First-principles data

## NiGaSb (F-43m, no. 216)
r2SCAN meta-GGA results
formation energy: -0.23 eV per atom

## CuAg2Zn9 (P-1, no. 2)
r2SCAN meta-GGA results
formation energy: 0.01 eV per atom

## Sc5Co2 (C2/c, no. 15)
r2SCAN meta-GGA results
formation energy: -0.13 eV per atom

## La3IrAs (Cmcm, no. 63)
r2SCAN+rVV10 results
formation energy: -1.01 eV per atom

## La3NiPt2In3 (P-62m, no. 189)
r2SCAN meta-GGA results
formation energy: -0.93 eV per atom

## Zr3PbO (Cmcm, no. 63)
r2SCAN meta-GGA results
formation energy: -1.25 eV per atom

## CrMnSb2 (P-3m1)
r2SCAN meta-GGA results
formation energy: -0.19 eV per atom

## K2Na2HgAs2 (R-3m, no. 166)
r2SCAN+rVV10 results
formation energy: -0.49 eV per atom

## C12H14BrCuN2 (P-1, no. 2)
r2SCAN+rVV10 results
formation energy: -0.08 eV per atom

## Ca2La2Y3 (Cmmm, no. 65)
r2SCAN meta-GGA results
formation energy: 0.10 eV per atom

## Ba4AsPCl2 (P2/m, no. 10)
r2SCAN+rVV10 results
formation energy: -2.01 eV per atom

## Cs4GaCl5 (I4, no. 79)
r2SCAN+rVV10 results
formation energy: -1.99 eV per atom

## C22H10N8PtS8 (P-1, no. 2)
r2SCAN+rVV10 results
formation energy: 0.18 eV per atom

## KCu4MgV3O13 (P21/m)
r2SCAN+U results
formation energy: -1.90 eV per atom

## Ti4InC2S (P-6m2, no. 187)
r2SCAN meta-GGA results
formation energy: -1.11 eV per atom

## Ni3Cu3Zn (P6_3/m, no. 176)
r2SCAN meta-GGA results
formation energy: -0.02 eV per atom

## NaBaAlS3 (Pnma)
r2SCAN meta-GGA results
formation energy: -1.80 eV per atom

## Ni4PdPt (F-43m, no. 216)
r2SCAN meta-GGA results
formation energy: 0.04 eV per atom

## MoNi9Ge2 (P4/mmm)
r2SCAN meta-GGA results
formation energy: -0.14 eV per atom

## Ni7Au (Fm-3m, no. 225)
r2SCAN meta-GGA results
formation energy: 0.10 eV per atom

## Ag2ZnSn (P4/mmm)
r2SCAN meta-GGA results
formation energy: 0.09 eV per atom

## Pt5Sb2 (Cmcm, no. 63)
r2SCAN meta-GGA results
formation energy: -0.30 eV per atom

## Ca2Al7 (R-3m, no. 166)
r2SCAN meta-GGA results
formation energy: -0.22 eV per atom

## C12H28N4O2P2 (P-1)
r2SCAN+rVV10 results
formation energy: -0.24 eV per atom